{"formula": "AlW6O15F6", "sg": "R-3, no. 148", "xc": "r2SCAN meta-GGA", "ρ_calc [g/cc]": 6.40, "decomposition energy (negative if stable) [meV per atom]": -13, "atomisation energy per atom [eV per atom]": 6.16, "Fermi-level density of states [per eV per atom]": 0.16}
{"formula": "Ti2CBr2", "sg": "P-3m1", "xc": "r2SCAN+D4", "ρ_calc [g/cc]": 5.13, "decomposition energy (negative if stable) [meV per atom]": -27, "Fermi-level density of states [per eV per atom]": 0.24}
{"formula": "Si2C5", "sg": "Pna21, no. 33", "xc": "r2SCAN meta-GGA", "ρ_calc [g/cc]": 2.24, "decomposition energy (negative if stable) [meV per atom]": 1237, "atomisation energy per atom [eV per atom]": 5.71}
{"formula": "Rb2Si4O9", "sg": "C2/m, no. 12", "xc": "r2SCAN meta-GGA", "ρ_calc [g/cc]": 2.89, "atomisation energy per atom [eV per atom]": 5.89, "measured": "Rb2Si4O9 (amorphous): density 2.862 g/cm³"}
{"formula": "magnesium carbodiimide (MgCN2)", "sg": "I-42d, no. 122", "xc": "r2SCAN+rVV10", "ρ_calc [g/cc]": 3.52, "decomposition energy (negative if stable) [meV per atom]": 538, "atomisation energy per atom [eV per atom]": 5.03}
{"formula": "Ca6La6ScGa6Al6Hf6SbO48", "sg": "R-3, no. 148", "xc": "r2SCAN meta-GGA", "ρ_calc [g/cc]": 5.87, "decomposition energy (negative if stable) [meV per atom]": 10, "atomisation energy per atom [eV per atom]": 6.47}
{"formula": "titanium beryllium carbide (Ti3BeC3)", "sg": "P63/mmc, no. 194", "xc": "GGA-PBEsol", "ρ_calc [g/cc]": 4.28, "decomposition energy (negative if stable) [meV per atom]": 192, "Fermi-level density of states [per eV per atom]": 0.37}
{"formula": "calcium vanadium oxide (Ca2VO4)", "sg": "P21/c, no. 14", "xc": "r2SCAN+U", "ρ_calc [g/cc]": 3.50, "decomposition energy (negative if stable) [meV per atom]": 48}
{"formula": "Rb-K-Pt compound Rb4K4Pt", "sg": "I4/m, no. 87", "xc": "r2SCAN meta-GGA", "ρ_calc [g/cc]": 1.88, "decomposition energy (negative if stable) [meV per atom]": 91, "atomisation energy per atom [eV per atom]": 1.31, "Fermi-level density of states [per eV per atom]": 0.60}
{"formula": "Pd-Cu-Al compound PdCuAl3", "sg": "Cmcm, no. 63", "xc": "r2SCAN meta-GGA", "ρ_calc [g/cc]": 5.43, "decomposition energy (negative if stable) [meV per atom]": -8, "atomisation energy per atom [eV per atom]": 4.27, "Fermi-level density of states [per eV per atom]": 0.23}
{"formula": "Ir4Si3", "sg": "R-3m", "xc": "r2SCAN meta-GGA", "ρ_calc [g/cc]": 14.56, "atomisation energy per atom [eV per atom]": 6.66, "Fermi-level density of states [per eV per atom]": 0.205}
{"formula": "Sn4O3S", "sg": "R3, no. 146", "xc": "r2SCAN+rVV10", "ρ_calc [g/cc]": 5.64, "decomposition energy (negative if stable) [meV per atom]": 172, "atomisation energy per atom [eV per atom]": 4.24}
{"formula": "NaGe3N4", "sg": "Aea2, no. 41", "xc": "r2SCAN+rVV10", "ρ_calc [g/cc]": 4.91, "decomposition energy (negative if stable) [meV per atom]": 32, "atomisation energy per atom [eV per atom]": 4.38}
{"formula": "MgCrIrS4", "sg": "Imma", "xc": "r2SCAN meta-GGA", "ρ_calc [g/cc]": 5.04, "decomposition energy (negative if stable) [meV per atom]": 31, "atomisation energy per atom [eV per atom]": 4.46}
{"formula": "magnesium rhodium palladium antimonide (MgRhPdSb)", "sg": "P4/nmm, no. 129", "xc": "r2SCAN meta-GGA", "ρ_calc [g/cc]": 8.97, "atomisation energy per atom [eV per atom]": 3.99, "Fermi-level density of states [per eV per atom]": 0.36}
{"formula": "Ti4Si2N7", "sg": "P-3m1", "xc": "r2SCAN meta-GGA", "ρ_calc [g/cc]": 4.42, "decomposition energy (negative if stable) [meV per atom]": 61, "atomisation energy per atom [eV per atom]": 6.35, "Fermi-level density of states [per eV per atom]": 0.25}
{"formula": "Ga4GeSe4", "sg": "I-4", "xc": "r2SCAN+rVV10", "ρ_calc [g/cc]": 5.11, "decomposition energy (negative if stable) [meV per atom]": 19, "atomisation energy per atom [eV per atom]": 3.58}
{"formula": "gallium orthotantalate (GaTaO4)", "sg": "Cmmm, no. 65", "case": "NSP calculation", "xc": "r2SCAN meta-GGA", "ρ_calc [g/cc]": 7.95, "atomisation energy per atom [eV per atom]": 6.31}
{"formula": "zirconium(II) iodide (ZrI2)", "sg": "R-3m, no. 166", "xc": "r2SCAN+rVV10", "ρ_calc [g/cc]": 6.17, "decomposition energy (negative if stable) [meV per atom]": 25, "atomisation energy per atom [eV per atom]": 3.99}
{"formula": "indium tungsten oxide (InWO4)", "sg": "Pnma, no. 62", "xc": "r2SCAN meta-GGA", "ρ_calc [g/cc]": 6.08, "decomposition energy (negative if stable) [meV per atom]": 61, "atomisation energy per atom [eV per atom]": 5.65}
{"formula": "bismuth aluminum telluride (BiAl2Te4)", "sg": "P4/nnc, no. 126", "xc": "r2SCAN meta-GGA", "ρ_calc [g/cc]": 5.28, "decomposition energy (negative if stable) [meV per atom]": -24, "atomisation energy per atom [eV per atom]": 3.14}
{"formula": "BaBi2OF10", "sg": "P1, no. 1", "case": "NSP calculation", "xc": "r2SCAN+rVV10", "ρ_calc [g/cc]": 6.10, "atomisation energy per atom [eV per atom]": 3.81}
{"formula": "BeGa2O4", "sg": "R-3", "xc": "r2SCAN meta-GGA", "ρ_calc [g/cc]": 4.53, "decomposition energy (negative if stable) [meV per atom]": 14, "atomisation energy per atom [eV per atom]": 5.30}
{"formula": "zinc gallium tin nitride (ZnGa2SnN4)", "sg": "I-4, no. 82", "xc": "r2SCAN meta-GGA", "ρ_calc [g/cc]": 6.37, "decomposition energy (negative if stable) [meV per atom]": 14, "atomisation energy per atom [eV per atom]": 4.05}